DFT results

amorphous indium gallium zinc oxide with an atomic ratio of In:Ga:Zn = 2:1:2, Zn atom (bonded to 3 O; to 4 O without the defect; 2.55 Å from the defect) at an O vacancy holding one H (charge +1; as H on metal; the missing O was bonded to 2 In and 2 Zn; nearest metals In at 2.1 Å, In at 2.3 Å, Zn at 2.5 Å, Zn at 3.1 Å and In at 3.7 Å)
functional: HSE06 on r2SCAN geometries
remark: such values missed their lab check; a learned potential made the glass; the sign means little, as η is near 1
quadrupole coupling C_Q of ⁶⁷Zn: -45.6 MHz